Relaxed structures from a DFT study of randomly placed Ti atoms on Ir sites in Ir (Fm-3m); 5.8 per 100 lattice sites

They can include metastable forms, forms that only their symmetry keeps from distorting, and reference structures, such as a clean host or a free molecule. Many lattices were held, and may come from another functional. Learned potentials proposed many of the starting structures, and made any amorphous part.

A periodic cell (196 Ir and 12 Ti atoms), relaxed in PBEsol with the lattice free:
208
Lattice="3.8367 -9.5846 9.5935 3.8304 -7.6685 -11.5102 13.4269 5.7549 0.0046" pbc="T T T"
Ir 5.723 -7.67 -9.603
Ir 7.665 -5.73 -9.581
Ir 11.512 -5.744 -9.574
Ir 13.41 -3.824 -9.59
Ir 17.248 -3.837 -9.588
Ir 15.333 -1.922 -9.588
Ir 9.529 -3.763 -9.545
Ir 5.757 -9.571 -7.654
Ir 9.587 -9.583 -7.7
Ir 11.504 -7.7 -7.671
Ir 7.669 -7.636 -7.659
Ir 13.428 -5.784 -7.651
Ir 17.259 -5.754 -7.676
Ir 5.768 -5.732 -7.696
Ir 9.594 -5.738 -7.673
Ir 15.322 -3.85 -7.704
Ir 11.484 -3.835 -7.678
Ir 13.406 -1.91 -7.671
Ir 15.339 0.002 -7.655
Ir 3.827 -7.687 -7.645
Ti 7.627 -3.913 -7.629
Ir 5.745 -11.507 -5.751
Ir 9.602 -11.493 -5.752
Ir 7.678 -9.587 -5.76
Ir 11.509 -9.608 -5.76
Ir 13.415 -7.681 -5.754
Ir 17.279 -7.634 -5.76
Ir 11.492 -5.757 -5.76
Ir 5.742 -3.818 -5.752
Ir 9.576 -3.839 -5.767
Ir 13.438 -3.824 -5.753
Ir 7.691 -1.932 -5.785
Ir 11.52 -1.93 -5.756
Ir 5.752 -7.69 -5.747
Ti 9.595 -7.666 -5.75
Ir 3.834 -5.753 -5.744
Ir 7.656 -5.775 -5.748
Ir 15.344 -5.746 -5.735
Ir 1.935 -3.844 -5.719
Ir 17.274 -3.835 -5.745
Ir 15.334 -1.911 -5.743
Ir 13.432 0.008 -5.74
Ir 15.357 -11.513 -3.853
Ir 9.578 -9.576 -3.86
Ir 11.473 -7.647 -3.875
Ir 5.757 -5.754 -3.852
Ir 15.351 -3.83 -3.852
Ir 9.606 -13.431 -3.841
Ir 7.63 -11.476 -3.849
Ir 11.518 -11.494 -3.835
Ti 5.736 -9.588 -3.832
Ir 13.427 -9.58 -3.832
Ir 17.257 -9.584 -3.819
Ir 3.83 -7.665 -3.833
Ir 7.66 -7.68 -3.82
Ir 15.326 -7.688 -3.822
Ir 19.188 -7.666 -3.841
Ir 13.427 -5.753 -3.832
Ir 9.587 -5.749 -3.832
Ir 17.269 -5.739 -3.822
Ir 11.503 -3.851 -3.821
Ir 3.811 -3.848 -3.816
Ir 7.662 -3.823 -3.842
Ir 5.758 -1.899 -3.812
Ir 9.579 -1.922 -3.836
Ir 13.455 -1.9 -3.812
Ir 7.668 0.004 -3.816
Ir 11.5 0 -3.849
Ti 15.349 0.002 -3.815
Ir 13.435 1.911 -3.827
Ir 9.577 -15.331 -1.911
Ir 7.661 -13.405 -1.934
Ir 11.506 -13.417 -1.902
Ir 15.353 -13.411 -1.918
Ir 5.754 -11.498 -1.928
Ir 9.567 -11.513 -1.888
Ir 13.421 -11.504 -1.903
Ti 17.266 -11.508 -1.906
Ir 21.091 -11.496 -1.913
Ir 7.664 -9.578 -1.931
Ir 11.505 -9.579 -1.927
Ir 15.338 -9.573 -1.916
Ir 19.158 -9.59 -1.909
Ir 5.726 -7.668 -1.91
Ir 9.591 -7.667 -1.928
Ir 17.251 -7.679 -1.903
Ir 13.442 -7.632 -1.888
Ir 3.804 -5.768 -1.912
Ir 11.526 -5.782 -1.92
Ir 7.656 -5.743 -1.923
Ir 15.357 -5.746 -1.907
Ir 1.925 -3.846 -1.918
Ir 5.753 -3.831 -1.917
Ir 9.573 -3.808 -1.91
Ir 13.419 -3.832 -1.912
Ir 17.261 -3.828 -1.913
Ir 3.845 -1.919 -1.914
Ti 7.675 -1.919 -1.914
Ir 11.51 -1.909 -1.928
Ir 15.339 -1.909 -1.911
Ir 5.758 0.009 -1.913
Ir 9.593 -0.002 -1.919
Ir 13.427 0.006 -1.915
Ir 11.535 1.94 -1.913
Ir 13.42 3.829 -1.913
Ti 11.467 -11.455 -0.09
Ir 7.645 -15.354 0.011
Ir 9.596 -13.407 0.008
Ir 7.679 -11.494 -0.002
Ir 15.33 -11.483 -0.006
Ir 5.776 -9.587 -0.007
Ir 9.618 -9.586 0.012
Ir 13.431 -9.582 0
Ir 17.26 -9.577 0.015
Ir 3.828 -7.669 -0.004
Ir 7.648 -7.66 -0.024
Ir 11.513 -7.679 0.011
Ti 15.342 -7.66 -0.005
Ir 19.178 -7.677 0.022
Ir 13.438 -5.768 0.014
Ir 17.258 -5.755 0
Ir 5.759 -5.732 0.029
Ir 9.59 -5.749 -0.002
Ir 3.806 -3.85 -0.02
Ir 7.67 -3.822 0.001
Ir 11.492 -3.834 -0.011
Ir 15.324 -3.844 0.037
Ir 1.917 -1.911 0.011
Ir 5.778 -1.905 -0.012
Ir 9.595 -1.921 -0.005
Ir 13.427 -1.909 -0.003
Ir 3.838 -0.013 -0.011
Ir 7.674 0.012 -0.02
Ir 11.501 0.003 0.021
Ti 15.334 0.009 -0.011
Ir 5.737 1.894 0.022
Ir 9.591 1.93 -0.002
Ir 13.458 1.891 0.002
Ir 11.484 3.869 0
Ir 7.676 -13.425 1.921
Ir 5.768 -11.487 1.901
Ir 9.627 -11.52 1.914
Ir 7.667 -9.563 1.92
Ir 11.53 -9.63 1.909
Ir 15.343 -9.569 1.914
Ir 5.751 -7.67 1.926
Ir 9.584 -7.666 1.911
Ir 13.433 -7.677 1.917
Ir 17.281 -7.638 1.935
Ir 3.831 -5.753 1.9
Ir 7.671 -5.76 1.946
Ir 11.502 -5.755 1.93
Ir 15.347 -5.759 1.918
Ir 1.927 -3.837 1.915
Ir 5.756 -3.849 1.905
Ir 9.579 -3.833 1.938
Ir 13.433 -3.836 1.914
Ir 17.262 -3.833 1.917
Ir 3.821 -1.908 1.94
Ir 7.675 -1.921 1.921
Ir 11.518 -1.918 1.942
Ir 15.338 -1.905 1.908
Ir 5.755 0.005 1.92
Ir 9.606 0.012 1.888
Ir 13.436 0 1.912
Ir 11.51 1.925 1.911
Ti 13.514 -11.462 1.966
Ir 7.664 -11.498 3.836
Ir 5.749 -9.587 3.836
Ir 9.603 -9.587 3.834
Ir 13.429 -9.583 3.839
Ir 3.817 -7.679 3.821
Ir 7.679 -7.654 3.844
Ir 11.505 -7.656 3.85
Ir 15.349 -7.663 3.831
Ir 13.423 -5.753 3.844
Ir 17.26 -5.756 3.84
Ir 3.849 -3.836 3.835
Ti 7.625 -3.834 3.785
Ir 11.493 -3.83 3.844
Ir 13.41 -1.908 3.842
Ir 15.354 -0.01 3.808
Ir 5.768 -5.74 3.857
Ir 9.571 -5.715 3.855
Ir 15.338 -3.829 3.872
Ir 9.572 -1.945 3.851
Ir 11.504 0.016 3.858
Ir 5.763 -11.494 5.739
Ir 7.681 -5.714 5.745
Ir 17.28 -3.831 5.745
Ir 7.676 -9.571 5.757
Ir 5.738 -7.677 5.75
Ir 9.596 -7.654 5.755
Ir 13.448 -7.685 5.76
Ir 3.836 -5.753 5.752
Ir 11.5 -5.749 5.76
Ir 15.332 -5.723 5.766
Ti 9.631 -3.832 5.811
Ir 13.415 -3.829 5.766
Ir 11.503 -1.921 5.766
Ir 15.335 -1.912 5.752
Ir 5.744 -9.597 7.673
Ir 3.837 -7.661 7.678
Ir 7.654 -7.671 7.671
Ir 11.512 -7.669 7.678
Ir 9.59 -5.753 7.677
Ir 13.428 -5.748 7.685
Ir 15.334 -3.819 7.691

A periodic cell (196 Ir and 12 Ti atoms), relaxed in PBEsol with the lattice free:
208
Lattice="3.8372 -7.6706 -11.5077 -11.5162 3.8343 -7.6727 7.6782 11.5067 -3.8352" pbc="T T T"
Ir -1.926 3.848 -21.087
Ir -0.008 5.718 -21.072
Ir -5.767 -1.902 -19.206
Ir -3.821 0.001 -19.188
Ir -1.94 1.946 -19.172
Ti -3.902 3.832 -19.221
Ir -0.02 3.842 -19.163
Ir -1.923 5.731 -19.156
Ir 1.914 5.762 -19.189
Ir 0.016 7.692 -19.168
Ir -5.755 -3.849 -17.256
Ir -7.668 -1.912 -17.265
Ir -3.812 -1.891 -17.256
Ir -5.783 -0.002 -17.271
Ir -3.827 1.936 -17.281
Ir -0.006 1.925 -17.26
Ir 3.829 1.939 -17.254
Ir 1.917 3.843 -17.262
Ir 5.765 3.819 -17.252
Ir -3.833 5.724 -17.281
Ir 3.839 5.745 -17.264
Ir -0.012 5.758 -17.261
Ir -1.909 7.669 -17.262
Ir 1.936 7.689 -17.257
Ti 0.003 9.598 -17.264
Ir -1.894 0.016 -17.248
Ti -1.87 3.833 -17.218
Ir -0.014 -0.007 -15.354
Ir -3.814 3.837 -15.351
Ir 3.843 3.848 -15.352
Ir 7.658 3.8 -15.364
Ir -1.916 5.751 -15.356
Ir 0.002 7.683 -15.352
Ir -1.912 9.588 -15.352
Ir 1.907 9.595 -15.352
Ir -3.833 -3.842 -15.347
Ti 0.002 -3.828 -15.344
Ir -5.764 -1.926 -15.343
Ir -1.914 -1.929 -15.346
Ir 1.895 -1.949 -15.334
Ir -7.677 -0.024 -15.322
Ir -3.859 0.005 -15.344
Ir 3.851 0.019 -15.348
Ir -5.754 1.92 -15.348
Ir -1.918 1.922 -15.35
Ir 1.917 1.915 -15.336
Ti 5.699 1.913 -15.292
Ir -0.001 3.84 -15.346
Ir 5.766 5.747 -15.345
Ir 1.893 5.771 -15.34
Ir -3.834 7.672 -15.341
Ir 3.819 7.673 -15.325
Ir 0.002 -5.762 -13.435
Ir -1.918 -3.846 -13.438
Ir 1.921 -3.843 -13.42
Ir -3.855 -1.916 -13.427
Ir -0.012 -1.922 -13.426
Ir 3.822 -1.922 -13.417
Ir -9.588 -0.007 -13.428
Ir -5.747 -0.017 -13.42
Ir -1.915 -0.026 -13.405
Ir 1.906 0.007 -13.418
Ir 5.746 -0.035 -13.422
Ir -7.693 1.914 -13.414
Ir -3.814 1.924 -13.445
Ir 0.011 1.916 -13.423
Ir 3.826 1.915 -13.416
Ir 7.678 1.944 -13.433
Ir -5.78 3.837 -13.414
Ir -1.931 3.835 -13.44
Ir 1.937 3.833 -13.406
Ir 5.75 3.817 -13.435
Ir 9.597 3.847 -13.439
Ir -3.825 5.741 -13.427
Ir -0.007 5.743 -13.414
Ir 3.835 5.749 -13.424
Ir 7.638 5.758 -13.42
Ir -5.726 7.694 -13.443
Ir -1.921 7.692 -13.415
Ir 1.918 7.677 -13.428
Ir 5.75 7.675 -13.427
Ir -3.852 9.56 -13.415
Ir 0.005 9.597 -13.435
Ir 3.861 9.577 -13.403
Ir -1.927 11.502 -13.415
Ir 3.833 -7.665 -11.503
Ir 1.94 -5.741 -11.504
Ir -0.014 -3.853 -11.517
Ir 3.852 -3.851 -11.525
Ir -1.922 -1.923 -11.511
Ir 1.933 -1.911 -11.51
Ir 5.754 -1.94 -11.481
Ir -7.682 0.006 -11.506
Ir -3.841 -0.007 -11.504
Ir 0.001 0.013 -11.483
Ti 3.849 -0.001 -11.481
Ir -9.609 1.919 -11.516
Ir -5.766 1.911 -11.498
Ir -1.923 1.918 -11.51
Ir 1.909 1.911 -11.481
Ir 5.762 1.905 -11.532
Ir -7.667 3.842 -11.52
Ir -3.844 3.833 -11.51
Ir 3.818 3.84 -11.5
Ir 7.695 3.83 -11.514
Ir -0.023 3.852 -11.519
Ir 1.92 5.746 -11.502
Ir 9.596 5.738 -11.5
Ir -5.761 5.752 -11.504
Ir -1.918 5.754 -11.509
Ir 5.76 5.755 -11.49
Ir -3.846 7.67 -11.501
Ir 0.007 7.67 -11.517
Ir 3.835 7.67 -11.498
Ir 7.687 7.672 -11.52
Ir -5.755 9.584 -11.512
Ir -1.91 9.589 -11.514
Ir 1.915 9.589 -11.505
Ir -3.832 11.508 -11.513
Ir 0.003 11.52 -11.52
Ir -1.911 13.431 -11.518
Ir 1.913 -3.846 -9.594
Ir 0.012 -1.922 -9.594
Ir 3.84 -1.874 -9.594
Ir -5.777 0.008 -9.591
Ir -1.935 0.003 -9.605
Ir 1.925 0.001 -9.584
Ir 5.806 0.016 -9.617
Ti -7.678 1.916 -9.599
Ir -3.853 1.914 -9.588
Ir 0.004 1.921 -9.589
Ir 3.845 1.889 -9.615
Ir -9.597 3.839 -9.607
Ir -5.739 3.81 -9.572
Ir -1.925 3.833 -9.583
Ir 5.749 3.831 -9.59
Ir 1.915 3.857 -9.584
Ir -7.698 5.741 -9.584
Ir 3.847 5.732 -9.592
Ir -3.832 5.765 -9.583
Ir -0.019 5.761 -9.606
Ir 7.702 5.751 -9.596
Ir 5.751 7.649 -9.59
Ir -5.764 7.658 -9.608
Ir -1.927 7.667 -9.593
Ir 1.927 7.662 -9.58
Ir -7.678 9.57 -9.595
Ir -3.831 9.595 -9.566
Ir -0.009 9.561 -9.587
Ir 3.84 9.611 -9.595
Ir -1.902 11.503 -9.613
Ir 1.915 11.507 -9.587
Ir 0.006 13.427 -9.602
Ir -1.919 -1.919 -7.671
Ir 1.916 -1.913 -7.659
Ir -3.841 -0.016 -7.68
Ir 3.816 -0.006 -7.652
Ir -5.766 1.915 -7.679
Ir -1.921 1.916 -7.675
Ir 1.916 1.92 -7.66
Ir 5.758 1.914 -7.685
Ir -7.69 3.829 -7.707
Ir -3.841 3.834 -7.662
Ir 0.013 3.835 -7.685
Ir -5.769 5.755 -7.664
Ir -1.921 5.759 -7.669
Ir 1.926 5.75 -7.661
Ir 5.753 5.762 -7.663
Ir -3.825 7.678 -7.681
Ir 0.007 7.67 -7.666
Ir 3.839 7.664 -7.657
Ir 7.676 7.68 -7.67
Ir -1.935 9.595 -7.69
Ir 1.932 9.585 -7.652
Ir 5.758 9.583 -7.673
Ir -0.012 11.484 -7.676
Ir 3.844 11.503 -7.669
Ir -0.004 0.009 -7.647
Ir 3.841 3.863 -7.635
Ir -0.003 -1.918 -5.798
Ir -1.899 0.003 -5.761
Ti 1.935 0.004 -5.765
Ir -3.834 1.939 -5.758
Ir 3.85 1.939 -5.776
Ir -1.944 3.847 -5.758
Ir -0.014 5.749 -5.753
Ti 3.836 5.771 -5.763
Ir 1.927 7.714 -5.757
Ti 3.881 9.563 -5.8
Ir 7.697 9.613 -5.76
Ir -0.006 1.903 -5.732
Ir -5.752 3.837 -5.743
Ir 1.915 3.843 -5.739
Ir -3.839 5.738 -5.748
Ir -1.896 7.654 -5.74
Ir 5.752 7.672 -5.748
Ir 5.747 11.51 -5.746
Ir 0.01 -0.012 -3.85
Ir -5.742 1.929 -3.856
Ir -1.927 1.911 -3.85
Ir 3.849 3.828 -3.853
Ir 1.916 1.938 -3.826
Ir -0.003 3.81 -3.805
Ir 1.914 5.778 -3.844
Ir 3.844 7.681 -3.833
Ir 5.748 9.588 -3.835
Ti -0.05 1.868 -1.915
Ti 1.967 3.877 -1.935

A periodic cell (196 Ir and 12 Ti atoms), relaxed in PBEsol with the lattice free:
208
Lattice="-0.0038 11.4988 -7.6685 -0.0028 -7.6676 -11.5052 -15.3456 0.0017 -0.005" pbc="T T T"
Ir -3.828 3.832 -19.162
Ir -15.345 1.923 -17.266
Ir -11.521 1.911 -17.261
Ir -7.688 1.925 -17.273
Ir -3.829 1.914 -17.258
Ir -9.605 3.833 -17.262
Ir -1.922 3.838 -17.262
Ir -13.427 3.833 -17.237
Ir -5.764 3.836 -17.229
Ir -11.51 -0.006 -15.352
Ti -13.441 1.909 -15.35
Ir -11.543 3.81 -15.355
Ir -3.837 3.832 -15.353
Ir -13.43 -1.91 -15.342
Ir -15.315 0.027 -15.343
Ir -7.716 -0.023 -15.337
Ir -3.843 -0.002 -15.335
Ir -9.615 1.876 -15.322
Ir -5.747 1.923 -15.339
Ir -1.894 1.876 -15.329
Ir -7.656 3.836 -15.347
Ir -0.014 3.818 -15.349
Ir -13.433 5.748 -15.32
Ti -5.753 5.75 -15.342
Ir -9.583 5.76 -15.343
Ir -1.947 5.761 -15.345
Ir -13.422 -3.821 -13.433
Ir -9.588 -3.816 -13.438
Ir -5.766 -3.829 -13.413
Ir -1.926 -3.844 -13.425
Ir -15.347 -1.918 -13.428
Ir -11.503 -1.921 -13.435
Ti -7.628 -1.917 -13.382
Ir -3.853 -1.937 -13.442
Ir -13.422 0.012 -13.434
Ir -9.585 -0.024 -13.429
Ir -5.77 -0.012 -13.44
Ir -1.924 -0.007 -13.424
Ir -15.332 1.92 -13.431
Ir -11.525 1.924 -13.423
Ir -7.683 1.915 -13.418
Ir -3.821 1.93 -13.413
Ir -13.423 3.83 -13.422
Ir -9.601 3.827 -13.432
Ir -5.76 3.826 -13.409
Ir -1.911 3.83 -13.439
Ir -15.343 5.745 -13.436
Ir -11.522 5.724 -13.424
Ir -3.848 5.727 -13.43
Ir -7.678 5.764 -13.434
Ir -1.934 7.647 -13.44
Ir -13.431 7.666 -13.419
Ir -11.517 -7.653 -11.506
Ir -7.673 -7.655 -11.506
Ir -5.753 -5.751 -11.505
Ir -13.435 -5.736 -11.529
Ti -9.602 -5.75 -11.506
Ir -15.345 -3.84 -11.499
Ir -11.503 -3.841 -11.517
Ir -7.683 -3.834 -11.489
Ir -3.835 -3.831 -11.515
Ir -13.437 -1.895 -11.482
Ir -9.585 -1.917 -11.522
Ir -5.768 -1.876 -11.523
Ir -1.931 -1.917 -11.511
Ir -11.53 -0.017 -11.52
Ir -7.661 -0.013 -11.508
Ir -3.828 -0.004 -11.49
Ir -0.013 -0.017 -11.513
Ir -13.414 1.93 -11.518
Ir -9.583 1.929 -11.493
Ir -5.769 1.922 -11.487
Ir -1.933 1.916 -11.486
Ir -15.341 3.832 -11.511
Ti -11.5 3.836 -11.505
Ti -7.733 3.834 -11.547
Ir -3.858 3.837 -11.495
Ir -13.423 5.748 -11.501
Ir -9.613 5.74 -11.507
Ir -5.783 5.72 -11.501
Ir -1.906 5.748 -11.49
Ir -11.527 7.684 -11.513
Ir -7.659 7.673 -11.528
Ir -3.831 7.666 -11.51
Ir -0.019 7.682 -11.509
Ti -1.921 -5.714 -11.45
Ir -7.671 -5.767 -9.586
Ir -0.009 -5.755 -9.597
Ir -11.502 -5.745 -9.591
Ir -3.852 -5.74 -9.592
Ir -13.437 -3.838 -9.601
Ir -9.592 -3.837 -9.609
Ir -5.754 -3.828 -9.583
Ir -1.92 -3.842 -9.597
Ir -11.535 -1.916 -9.596
Ir -7.68 -1.913 -9.583
Ir -3.805 -1.915 -9.573
Ir -0.007 -1.917 -9.581
Ir -13.435 0.017 -9.589
Ir -9.608 -0.003 -9.586
Ir -5.764 0.013 -9.581
Ir -1.897 -0.011 -9.579
Ir -15.345 1.922 -9.598
Ir -11.508 1.919 -9.606
Ir -3.848 1.913 -9.587
Ir -7.655 1.981 -9.611
Ir -13.418 3.83 -9.603
Ir -9.582 3.836 -9.589
Ir -1.928 3.831 -9.584
Ir -11.503 5.744 -9.608
Ir -7.663 5.717 -9.591
Ir -3.855 5.752 -9.586
Ir -0.012 5.753 -9.591
Ir -13.422 7.647 -9.596
Ir -5.779 7.638 -9.603
Ir -9.611 7.678 -9.594
Ir -1.905 7.684 -9.579
Ir -11.529 9.583 -9.572
Ir -7.68 9.581 -9.595
Ir -3.811 9.587 -9.574
Ir -0.015 9.591 -9.581
Ti -5.709 3.829 -9.549
Ir -11.503 -3.827 -7.694
Ir -7.688 -3.826 -7.69
Ir -3.845 -3.845 -7.667
Ir -0.003 -3.839 -7.668
Ir -13.427 -1.926 -7.683
Ir -9.597 -1.895 -7.655
Ir -5.761 -1.94 -7.67
Ir -15.346 0.01 -7.666
Ir -11.51 -0.011 -7.659
Ir -3.845 -0.009 -7.673
Ir -13.426 1.916 -7.677
Ir -9.594 1.901 -7.691
Ir -5.757 1.919 -7.672
Ir -1.925 1.916 -7.658
Ir -11.521 3.836 -7.666
Ir -7.672 3.829 -7.686
Ir -3.846 3.826 -7.672
Ir -0.007 3.829 -7.673
Ir -13.448 5.736 -7.712
Ir -5.745 5.74 -7.687
Ir -9.594 5.754 -7.675
Ir -1.926 5.756 -7.661
Ir -15.344 7.671 -7.666
Ir -11.517 7.681 -7.66
Ir -7.677 7.674 -7.663
Ir -3.842 7.683 -7.687
Ir -5.756 9.54 -7.687
Ir -13.438 9.56 -7.67
Ir -9.583 9.615 -7.701
Ir -1.933 9.609 -7.69
Ir -1.904 -1.886 -7.646
Ir -7.668 -0.012 -7.643
Ir -9.58 -3.826 -5.759
Ir -5.754 -3.824 -5.761
Ir -15.344 -1.914 -5.757
Ir -11.506 -1.918 -5.759
Ti -7.678 -1.913 -5.762
Ir -3.843 -1.916 -5.752
Ir -13.412 -0.006 -5.775
Ir -5.773 -0.033 -5.751
Ir -11.526 1.934 -5.75
Ir -7.668 1.903 -5.757
Ir -13.431 3.839 -5.767
Ir -5.76 3.834 -5.752
Ir -3.838 5.737 -5.76
Ir -15.343 5.752 -5.753
Ir -11.507 5.757 -5.754
Ir -13.43 7.678 -5.757
Ir -9.596 7.66 -5.76
Ir -9.586 -0.006 -5.75
Ir -1.927 0.01 -5.739
Ir -3.825 1.948 -5.732
Ir -0.001 1.912 -5.748
Ir -9.596 3.839 -5.741
Ir -1.909 3.84 -5.744
Ir -7.678 5.754 -5.744
Ir -1.919 7.647 -5.739
Ir -5.756 7.679 -5.737
Ir -9.576 -1.932 -3.866
Ir -13.455 1.904 -3.865
Ir -5.729 1.918 -3.857
Ti -9.638 5.744 -3.887
Ir -13.426 -1.911 -3.835
Ir -5.766 -1.906 -3.825
Ir -1.927 -1.911 -3.832
Ir -15.341 -0.01 -3.827
Ir -11.511 0.006 -3.832
Ir -7.687 -0.013 -3.841
Ir -3.832 0.008 -3.82
Ir -9.585 1.923 -3.827
Ir -1.916 1.924 -3.822
Ir -11.5 3.841 -3.845
Ti -3.833 3.839 -3.835
Ir -0.012 3.83 -3.832
Ir -7.677 3.859 -3.823
Ir -1.952 5.734 -3.847
Ir -5.767 5.751 -3.842
Ti -1.919 -0.034 -1.962
Ir -13.438 0.001 -1.913
Ir -9.592 0.021 -1.913
Ir -5.744 0.006 -1.917
Ir -11.523 1.911 -1.918
Ir -7.674 1.948 -1.89
Ir -3.822 1.881 -1.889
Ir -0.036 1.91 -1.897
Ir -0.017 0.015 -0.012
